With DFT-r2SCAN, we obtain for Mg2GeO4 (space group R-3) a formation energy of -2.51 eV per atom.

With r2SCAN+SOC, we obtain for the Cu_Au defect in AuCa2Pt (space group P4/mmm, #123) (1 of 8 replaced) a density of states within about 0.4 eV of the Fermi level of 0.433 states/eV per atom.